Simulation summary

| compound | space group | theory | shear modulus G [GPa] | Young's modulus of elasticity [GPa] |
|---|---|---|---|---|
| Ruddlesden-Popper Sr3Fe2O6 | I4/mmm | r²SCAN+U | 60 | 155 |
| Au2Se3O10 | No. 36 | r²SCAN+rVV10 | 21 | 53 |
| Hf5ZrN5 | C2/m | r²SCAN | 141 | 356 |
| Mo2MgO4 | No. 119 | r²SCAN | 67 | 177 |
| ZnLa2O4 | No. 64 | r²SCAN+rVV10 | 65 | 169 |
| Ti2SiN | No. 194 | r²SCAN | 123 | 305 |
| Al2Ca3Si2 | No. 71 | r²SCAN | 39 | 93 |
| Nd3InS6 | Pnnm | r²SCAN+rVV10 | 41 | 105 |
| Mg3Au2In | P-3m1 | r²SCAN | 23 | 62 |
| Nb4Ba5O15 | No. 164 | r²SCAN+rVV10 | 68 | 173 |
| InCo2U2 | No. 127 | r²SCAN | 22 | 62 |
| Nb3Te4 | No. 176 | LDA | 45 | 112 |
| BePd6Sb2 | No. 189 | r²SCAN | 48 | 129 |
| HgTeI | No. 12 | r²SCAN+rVV10 | 8 | 20 |
| Mg4Pt2GaGe | P-4m2 | r²SCAN | 34 | 92 |
| Ta2HfN | No. 129 | r²SCAN | 82 | 220 |